Formula & Symmetry & System & Theory & Remark & Result \\
\hline
WMoSe$_2$Te$_2$ & P3m1, no. 156 & - & rev-vdW-DF2 & - & hole mass (harmonic mean over directions) 1.146 m_e \\
WMo3S8 & P-6m2 & -1.5% uniaxial strain along [11-20] & PBE+D3(BJ) & - & hole mass (harmonic mean over directions) 0.747 m_e; energy relative to the unstrained cell 2.982 meV/atom; uniaxial stress, positive in tension -3.557 GPa \\
Mg$_3$ZnSi$_2$O$_8$ & Pmc2$_1$, no. 26 & - & PBE+U & doubtful & hole mass (harmonic mean over directions) 3.697 m_e \\
orthorhombic SiSe$_2$ & - & +3% biaxial strain in (100), no Poisson relaxation & LDA & doubtful: it relaxed to a cell whose proportions differ from the given one's by over 8% & hole mass (harmonic mean over directions) 1.086 m_e; energy relative to the unstrained cell 10.85 meV/atom; mean in-plane stress, positive in tension 2.135 GPa \\